DFT results

We ran BEEF-vdW (VASP, free layers: 2, k points: 12, layers: 4, spin orbit: False) on oxygen on Hf(0001) and found that its adsorption energy E_ads of O at 1/4 monolayer is -5.99 eV and its vertical vibrational frequency of oxygen at a coverage of 1/4 monolayer is 431 cm^-1.